Computed values

We ran rev-vdW-DF2 on Al(CH3)3 adsorbed on Al/Rh-terminated RhAl(110) and found that its smallest bond length between Al of the adsorbate and Rh of the surface is 2.60 angstrom, its shortest Al-Al bond length at the adsorbate/surface interface is 2.99 angstrom, its smallest bond length between C of the adsorbate and Rh of the surface is 2.22 angstrom and its largest Al-C bond length inside the adsorbate is 2.45 angstrom.